First-principles data

amorphous InGaZnO4, O atom (bonded to 1 In, 1 Ga and 1 Zn; 3.12 Å from the defect) at an O vacancy (charge 0; the missing O was bonded to 1 In and 3 Zn; nearest metals Zn at 1.6 Å, In at 1.7 Å, Zn at 1.8 Å, Zn at 2.8 Å and Zn at 3.3 Å) by LAK on r2SCAN geometries (remark: such values missed their lab check; a learned potential made the glass; includes a lasting rearrangement of the glass) -> oxygen-17 quadrupolar coupling C_Q 3.14 MHz
a-In–Ga–Zn–O with cation ratio In:Ga:Zn = 4:1:1, O atom (bonded to 2 In, 1 Ga and 1 Zn; 3.59 Å from the defect) at interstitial H (charge +1; as a hydroxyl; nearest metals Ga at 2.4 Å, In at 2.6 Å, In at 2.6 Å, In at 2.9 Å and Ga at 3.2 Å) by LAK on r2SCAN geometries (remark: such values missed their lab check; a learned potential made the glass) -> oxygen-17 quadrupolar coupling C_Q 1.65 MHz
amorphous In-Zn oxide (In:Zn = 1:1), O atom (bonded to 3 In and 1 Zn at 1.96 to 2.32 Å), defect-free, quenched sample 3 by HSE06 on r2SCAN geometries (remark: such values missed their lab check; a learned potential made the glass) -> oxygen-17 quadrupolar coupling C_Q 3.17 MHz
indium gallium oxide (amorphous, 2 In per 1 Ga), O atom (bonded to 2 In and 2 Ga; to 3 In and 1 Ga without the defect; 3.42 Å from the defect) at an O vacancy (charge 0; the missing O was bonded to 3 In and 1 Ga; nearest metals In at 1.7 Å, In at 2.0 Å, Ga at 2.2 Å, In at 2.7 Å and Ga at 3.3 Å) by DFT (r2SCAN) (remark: such values missed their lab check; a learned potential made the glass; includes a lasting rearrangement of the glass) -> oxygen-17 quadrupolar coupling C_Q -2.09 MHz, electric-field-gradient (EFG) asymmetry η 0.19
amorphous In-Ga-Zn oxide (In:Ga:Zn = 4:2:3), O atom (bonded to 2 In and 1 Ga; 2.84 Å from the defect) at interstitial H (charge -1; as H on metal; nearest metals In at 1.9 Å, In at 2.1 Å, In at 3.0 Å, Zn at 3.3 Å and Ga at 3.6 Å) by DFT (r2SCAN) (remark: such values missed their lab check; a learned potential made the glass; usually not the lowest form at this charge) -> oxygen-17 quadrupolar coupling C_Q 6.07 MHz, electric-field-gradient (EFG) asymmetry η 0.49
gallium zinc oxide (amorphous, 2 Ga per 1 Zn), O atom (bonded to 2 Ga and 1 Zn; 3.00 Å from the defect) at interstitial H (charge -1; as a hydroxyl; nearest metals Ga at 2.5 Å, Ga at 2.5 Å, Zn at 2.6 Å, Zn at 2.7 Å and Ga at 3.1 Å) by HSE06 on r2SCAN geometries (remark: such values missed their lab check; a learned potential made the glass; metals trap two of the electrons, and in HSE06 such forms are almost never as stable as charge +1; includes a lasting rearrangement of the glass) -> oxygen-17 quadrupolar coupling C_Q 5.08 MHz
gallium zinc oxide (amorphous, 1 Ga per 2 Zn), O atom (bonded to 2 Ga and 2 Zn; 3.71 Å from the defect) at an O vacancy (charge +2; the missing O was bonded to 4 Zn; nearest metals Zn at 2.2 Å, Zn at 2.6 Å, Zn at 3.0 Å, Ga at 3.1 Å and Zn at 3.2 Å) by DFT (r2SCAN) (remark: such values missed their lab check; a learned potential made the glass) -> oxygen-17 quadrupolar coupling C_Q 1.99 MHz, electric-field-gradient (EFG) asymmetry η 0.72
indium zinc oxide (amorphous, 1 In per 3 Zn), O atom (bonded to 1 In and 3 Zn at 1.97 to 2.46 Å), no defects, quench #1 by LAK on r2SCAN geometries (remark: such values missed their lab check; a learned potential made the glass) -> oxygen-17 quadrupolar coupling C_Q 4.24 MHz
amorphous In-Ga-Zn oxide (In:Ga:Zn = 1:3:2), O atom (bonded to 3 Ga; 2.85 Å from the defect) at an O vacancy (charge +2; the missing O was bonded to 1 In and 3 Ga; nearest metals Ga at 2.2 Å, In at 2.3 Å, Ga at 2.5 Å, Ga at 2.6 Å and Ga at 3.0 Å) by HSE06 on r2SCAN geometries (remark: such values missed their lab check; a learned potential made the glass) -> oxygen-17 quadrupolar coupling C_Q 6.33 MHz
amorphous Ga-Zn oxide (Ga:Zn = 1:5), O atom (bonded to 4 Zn; 3.58 Å from the defect) at an O vacancy holding two H (charge 0; as two H on metals; the missing O was bonded to 4 Zn; nearest metals Zn at 1.7 Å, Zn at 1.8 Å, Zn at 2.8 Å, Zn at 2.9 Å and Zn at 3.7 Å) by HSE06 on r2SCAN geometries (remark: such values missed their lab check; a learned potential made the glass) -> oxygen-17 quadrupolar coupling C_Q 1.62 MHz
a-In–Ga–Zn–O with cation ratio In:Ga:Zn = 1:1:4, O atom (bonded to 1 In, 1 Ga and 2 Zn; 3.00 Å from the defect) at an O vacancy holding two H (charge +2; as one H on metal and a hydroxyl; the missing O was bonded to 1 Ga and 2 Zn; nearest metals Ga at 1.8 Å, Zn at 1.9 Å, Zn at 2.9 Å, Ga at 3.3 Å and Zn at 3.4 Å) by LAK on r2SCAN geometries (remark: such values missed their lab check; a learned potential made the glass) -> oxygen-17 quadrupolar coupling C_Q 3.79 MHz
a-In–Ga–Zn–O with cation ratio In:Ga:Zn = 1:1:2, O atom (bonded to 1 In, 1 Ga and 1 Zn; to 1 In, 1 Ga and 2 Zn without the defect; 3.69 Å from the defect) at interstitial H (charge -1; as a hydroxyl; nearest metals In at 2.5 Å, In at 2.6 Å, Zn at 2.6 Å, Zn at 2.8 Å and In at 2.9 Å) by LAK on r2SCAN geometries (remark: such values missed their lab check; a learned potential made the glass; metals trap two of the electrons, and in HSE06 such forms are almost never as stable as charge +1) -> oxygen-17 quadrupolar coupling C_Q 4.23 MHz
amorphous In-Ga-Zn oxide (In:Ga:Zn = 5:1:3), O atom (bonded to 3 In and 1 Zn at 2.00 to 2.16 Å), defect-free, quenched sample 1 by DFT (r2SCAN) (remark: such values missed their lab check; a learned potential made the glass) -> oxygen-17 quadrupolar coupling C_Q -1.33 MHz, electric-field-gradient (EFG) asymmetry η 0.16
a-In–Ga–Zn–O with cation ratio In:Ga:Zn = 2:2:1, O atom (bonded to 3 In and 1 Ga; to 2 In and 1 Ga without the defect; 3.49 Å from the defect) at interstitial H (charge +1; as a hydroxyl; nearest metals Zn at 2.3 Å, In at 2.5 Å, Zn at 2.6 Å, In at 2.6 Å and In at 2.8 Å) by LAK on r2SCAN geometries (remark: such values missed their lab check; a learned potential made the glass) -> oxygen-17 quadrupolar coupling C_Q -3.42 MHz
a-In–Ga–Zn–O with cation ratio In:Ga:Zn = 1:2:1, O atom (bonded to 1 In, 2 Ga and 1 Zn; 3.61 Å from the defect) at interstitial H (charge +1; as a hydroxyl; nearest metals Ga at 2.3 Å, Zn at 2.4 Å, Ga at 2.5 Å, Zn at 2.7 Å and Ga at 2.9 Å) by DFT (r2SCAN) (remark: such values missed their lab check; a learned potential made the glass) -> oxygen-17 quadrupolar coupling C_Q -2.56 MHz, electric-field-gradient (EFG) asymmetry η 0.47
a-In–Ga–Zn–O with cation ratio In:Ga:Zn = 10:1:1, O atom (bonded to 3 In and 1 Ga; 3.32 Å from the defect) at an O vacancy (charge +2; the missing O was bonded to 2 In and 1 Ga; nearest metals In at 2.0 Å, In at 2.2 Å, Ga at 2.3 Å, In at 3.6 Å and Zn at 3.8 Å) by DFT (r2SCAN) (remark: such values missed their lab check; a learned potential made the glass; includes a lasting rearrangement of the glass) -> oxygen-17 quadrupolar coupling C_Q 1.37 MHz, electric-field-gradient (EFG) asymmetry η 0.76
a-In–Ga–Zn–O with cation ratio In:Ga:Zn = 1:3:6, O atom (bonded to 1 Ga and 2 Zn at 1.79 to 1.95 Å), no defects, quench #2 by LAK on r2SCAN geometries (remark: such values missed their lab check; a learned potential made the glass; the sign means little, as η is near 1) -> oxygen-17 quadrupolar coupling C_Q -3.73 MHz
amorphous Ga2O3, O atom (bonded to 3 Ga at 1.86 to 1.97 Å), no defects, quench #2 by r2SCAN with semicore states (remark: such values missed their lab check; a learned potential made the glass) -> oxygen-17 quadrupolar coupling C_Q 6.11 MHz
a-In–Ga–Zn–O with cation ratio In:Ga:Zn = 2:1:1, O atom (bonded to 2 Ga and 2 Zn; 2.82 Å from the defect) at interstitial H (charge +1; as a hydroxyl; nearest metals Zn at 2.2 Å, Ga at 2.4 Å, Zn at 2.4 Å, In at 2.6 Å and In at 2.8 Å) by LAK on r2SCAN geometries (remark: such values missed their lab check; a learned potential made the glass; the sign means little, as η is near 1) -> oxygen-17 quadrupolar coupling C_Q 2.20 MHz
gallium zinc oxide (amorphous, 1 Ga per 1 Zn), O atom (bonded to 4 Zn; 3.20 Å from the defect) at an O vacancy holding one H (charge -1; as H on metal; the missing O was bonded to 2 Ga and 2 Zn; nearest metals Ga at 1.3 Å, Zn at 1.8 Å, Zn at 2.1 Å, Zn at 3.2 Å and Zn at 3.4 Å) by LAK on r2SCAN geometries (remark: such values missed their lab check; a learned potential made the glass; metals trap two of the electrons, and in HSE06 such forms are almost never as stable as charge +1) -> oxygen-17 quadrupolar coupling C_Q 0.91 MHz
a-In–Ga–Zn–O with cation ratio In:Ga:Zn = 5:1:6, O atom (bonded to 3 In at 2.10 to 2.17 Å), no defects, quench #4 by r2SCAN with semicore states (remark: such values missed their lab check; a learned potential made the glass) -> oxygen-17 quadrupolar coupling C_Q 3.47 MHz
a-In–Ga–Zn–O with cation ratio In:Ga:Zn = 1:4:1, O atom (bonded to 2 Ga and 1 Zn; 3.36 Å from the defect) at an O vacancy (charge 0; the missing O was bonded to 1 In and 1 Ga; nearest metals Ga at 1.6 Å, In at 1.7 Å, Ga at 2.8 Å, Zn at 3.0 Å and Ga at 3.7 Å) by DFT (r2SCAN) (remark: such values missed their lab check; a learned potential made the glass) -> oxygen-17 quadrupolar coupling C_Q 5.93 MHz, electric-field-gradient (EFG) asymmetry η 0.18
amorphous In-Ga-Zn oxide (In:Ga:Zn = 3:1:2), O atom (bonded to 1 In and 2 Ga; to 1 In and 3 Ga without the defect; 2.33 Å from the defect) at an O vacancy holding one H (charge -1; as H on metal; the missing O was bonded to 2 In and 1 Ga; nearest metals In at 2.0 Å, In at 2.3 Å, Ga at 2.4 Å, Ga at 3.0 Å and Zn at 3.5 Å) by DFT (r2SCAN) (remark: such values missed their lab check; a learned potential made the glass; metals trap two of the electrons, and in HSE06 such forms are almost never as stable as charge +1) -> oxygen-17 quadrupolar coupling C_Q 2.72 MHz, electric-field-gradient (EFG) asymmetry η 0.74
a-In–Ga–Zn–O with cation ratio In:Ga:Zn = 2:3:1, O atom (bonded to 2 In and 1 Ga; 3.62 Å from the defect) at an O vacancy (charge +2; the missing O was bonded to 1 In, 1 Ga and 1 Zn; nearest metals In at 2.8 Å, Zn at 2.9 Å, Ga at 3.1 Å, In at 3.3 Å and Ga at 3.5 Å) by LAK on r2SCAN geometries (remark: such values missed their lab check; a learned potential made the glass; includes a lasting rearrangement of the glass) -> oxygen-17 quadrupolar coupling C_Q 4.71 MHz